Computed values

With r2SCAN meta-GGA, we obtain for LuZn₁₂ (space group #139) a unit-cell parameter a of 8.698 Å and a c lattice constant of 5.113 Å.
With a collision-limit estimate on ωB97M(2)//PBE0-D3(BJ), we obtain for the gas-phase reaction WCl5(NHMe) → WCl5 + NHMe (remark: not checked against measurements; spin-orbit coupling is treated only roughly) an upper limit of log10 k∞ (k∞ in s⁻¹) at 200 °C of -6.6, an upper limit of log10 k∞ (k∞ in s⁻¹) at 300 °C of -2.3 and an upper limit of log10 k∞ (k∞ in s⁻¹) at 400 °C of 0.8.
With r2SCAN meta-GGA, we obtain for an In atom (bonded to 6 O; 3.64 Å from the defect) at interstitial H (charge -1; as a hydroxyl; nearest metals Ga at 2.3 Å, In at 2.4 Å, In at 2.6 Å, Zn at 2.7 Å and In at 2.7 Å) in a-In–Ga–Zn–O with cation ratio In:Ga:Zn = 4:1:1 (remark: such values missed their lab check, which had only other elements; a learned potential made the glass; metals trap two of the electrons, and in HSE06 such forms are almost never as stable as charge +1) a ¹¹⁵In NMR quadrupolar coupling parameter C_Q of 164 MHz and a quadrupole asymmetry parameter η of 0.86.
With LAK on r2SCAN geometries, we obtain for a Ga atom (bonded to 4 O; 3.12 Å from the defect) at an O vacancy holding one H (charge +1; as H on metal; the missing O was bonded to 2 In and 1 Zn; nearest metals Zn at 2.1 Å, In at 2.1 Å, In at 2.1 Å, Ga at 3.0 Å and Zn at 3.5 Å) in non-crystalline InGaZnO₄ formed by cooling at 3 kelvin per picosecond (remark: such values missed their lab check; a learned potential made the glass) a NQCC C_Q for Ga-71 of -20.9 MHz.
With harmonic transition-state theory on RPBE//rev-vdW-DF2, we obtain for the reaction Al(CH3CH(CH2)CH3)2(iPr-amd)* → Al(CH3CH(CH2)CH3)(iPr-amd)* + CH3CH(CH2)CH3* on Al-terminated θ-CuAl2(001) (iPr-amd: N,N'-diisopropylacetamidinate) a log10 of the reverse rate coefficient in s⁻¹ per surface site at 300 °C, for unit coverages of the reacting species of 4.3 and a log10 of the reaction probability per gas-surface collision at 300 °C of -22.6.
Calculations on the solid phase of Nb₄Cl₁₆F₄ (P-1 molecular crystal with 1 formula unit in the primitive unit cell) with PBE0-D4//rev-vdW-DF2 (remark: the same calculation in rev-vdW-DF2 missed its lab check on differences between like compounds; melting and decomposition are ignored) yield a log10 vapour pressure (Pa) at 25 °C of 0.8, a log10 vapour pressure (Pa) at 75 °C of 2.8, a log10 vapour pressure (Pa) at 125 °C of 4.3 and a T_sub at a vapor pressure of 1 Torr of 329 K.
With HSE06 hybrid DFT, we obtain for Cᵢ in ZB gallium arsenide (charge 0, spin 1, about Cs symmetry, nucleus: Ga with 4 As at 2.41 to 2.44 Å, 3.52 Å from the atom with the most spin, mean of 2 alike) (remark: the isotropic part lacks core polarization) an isotropic hyperfine parameter a(⁶⁹Ga) of 60.0 MHz and an anisotropic part (A∥ − a_iso)/2 of the ⁶⁹Ga hyperfine interaction of 5.80 MHz.
With r2SCAN+rVV10, we obtain for an antipolar Pbca Hf₀.₅Zr₀.₅O₂ (001) slab in vacuum (6 cation layers) ((hkl) in the 10.0 × 5.2 × 5.1 Å cell setting, Hf/Zr ordered in alternate planes, in-plane εxx = εyy = +3%, no adsorbates) (remark: not checked against measurements) a mean surface M–(μ_2-O) bond distance of 1.97 Å, an average Bader charge of 2-fold coordinated surface O of -1.23 e, a mean surface M–(μ_3-O) bond distance of 2.11 Å and an average Bader charge of 3-fold coordinated surface O of -1.30 e.